| formula | case | functional | BE(Ru 3d5/2) relative to the Fermi edge with single-line experimental calibration [eV] | ΔBE(Ru 3d5/2) vs. the substrate peak [eV] | Ru 3d5/2 CLS in the initial-state approximation, relative to the substrate peak [eV] | screening component of the substrate-referenced ruthenium 3d5/2 binding-energy shift [eV] |
|---|---|---|---|---|---|---|
| bare Ru(0001) | surface Ru atom (bonded to 9 Ru, and to C of the adsorbate; level with the adsorbate-free surface's top heavy atom; one of 2 alike) beside intact adsorbed C2H2, coverage 0.99 per nm² | r2SCAN ΔSCF on r2SCAN+rVV10 geometries | 279.75 | -0.25 | -0.16 | -0.09 |